TlGa₃P₄ (P-43m)
functional: r2SCAN+rVV10
net magnetic moment: 0.00 μB/atom

V2WO6 (P42/mnm), double counting: following, kelvin: 600
functional: PBEsol+DMFT at 600 K
magnetic ions' share of the states at the poorer edge of that gap: 61 %